We ran SOGGA on MgSc2 [Cmcm, #63] and found that its formation enthalpy is -0.03 eV/atom. When Zn5Rb [P6/mmm, #191] is calculated with DFT (r2SCAN), the formation enthalpy is 0.10 eV/atom.